Calculated properties

| crystal | space group | method | bulk modulus B [GPa] | experimental value |
|---|---|---|---|---|
| CoIr2 | C2/m | r²SCAN | 306 | - |
| CdCl2 | R-3m | r²SCAN+rVV10 | 24 | - |
| Nb6PdAu | Pm-3 | r²SCAN | 194 | - |
| Ca2Pd3AgSb4 | P-4m2 | r²SCAN | 80 | - |
| Ba4CoNbO8 | Cmmm | r²SCAN+U | 101 | - |
| TiTa2S6 | C2/m | r²SCAN+rVV10 | 46 | - |
| La2ZnGa7 | P-4m2 | r²SCAN | 76 | - |
| Ag6Zn3F14 | P3 | r²SCAN | 64 | - |
| LiEuAs | Pnma | r²SCAN | 43 | - |
| Y2Mg7 | R-3m | r²SCAN | 42 | - |
| CaAl3Si | I4mm | r²SCAN | 64 | - |
| YSc(AsO4)2 | I-4m2 | r²SCAN | 147 | - |
| ScAg8Al4 | I4/mmm | r²SCAN | 102 | - |
| CoPt2Sn4 | R-3m | r²SCAN | 107 | - |
| LaCuZnFeO6 | Pc | r²SCAN+U | 129 | - |
| BaTl2 | P6_3/mmc | r²SCAN | 31 | - |
| Y2Pt3Al5 | Cmc2_1 | r²SCAN | 123 | - |
| YCo4Au3O12 | Im-3 | r²SCAN+U | 238 | - |
| SiP2O7 | P63/m | r²SCAN | 95 | - |
| PbO2 | Pnma | r²SCAN | 111 | bulk modulus 225 GPa (PbCl2 type) |
| BaSm2NiO5 | Immm | r²SCAN+U | 138 | - |
| BaCaAg2Zn2 | P-3m1 | r²SCAN | 41 | - |
| Sr2InRuO6 | C2/m | r²SCAN | 160 | - |
| Ti3P | I-4 | r²SCAN | 153 | - |